{"compound": "tetragonal Ga12HgCs4Sb6P4", "space_group": "I-42m", "method": "HSE", "calculated direct band gap [eV]": 1.48}
{"compound": "rhombohedral Sc3Mg2BiS8", "space_group": "R-3m", "system": "start: r²SCAN, carriers: holes", "method": "G₀W₀@r²SCAN", "minimum directional hole effective mass (G₀W₀) [m_0]": 0.37, "one-shot GW effective mass of holes in the heaviest direction [m_0]": 3.02, "assured DOS mass m_d* for holes from G₀W₀ [m_0]": 3.42, "G0W0 Fermi surface complexity factor for holes": 10.3, "assured Fermi surface complexity factor for holes from G0W0": 8.3}
{"compound": "hexagonal Al2Be3Ni", "space_group": "P6_3/mmc", "method": "isotropic Eliashberg theory in r²SCAN", "T_c obtained from the isotropic Eliashberg equations with the r²SCAN functional [K]": 0.0}
{"compound": "monoclinic Co2ZnSe4", "space_group": "C2/m", "system": "(103)-oriented surface, NM calculation", "method": "r²SCAN+rVV10", "surface energy γ [J m⁻²]": 0.59}
{"compound": "TaRu2", "space_group": "Pnma", "method": "r²SCAN", "heat of formation [eV/atom]": -0.32}
{"compound": "Zn3Be2S5", "space_group": "P21", "system": "(102) surface", "method": "r²SCAN", "surface energy γ [J m⁻²]": 0.54}
{"compound": "rhombohedral SnPdS4", "space_group": "R-3m", "method": "r²SCAN+rVV10", "heat of formation [eV/atom]": -0.37}
{"compound": "rhombohedral lead selenohypodiphosphate", "space_group": "R-3", "system": "temperature: 600, bands: hse06, carriers: holes, doping: 19", "method": "perturbation theory (r²SCAN)", "high-frequency dielectric constant used as input to AMSET": 7.7}